Task: estimate the SevenNet-0+D3(BJ) (machine-learned potential) result for Cu2AlGaO4 (P-3m1) (remark: without LO-TO splitting).
Answer: ω_max(Γ) 772 1/cm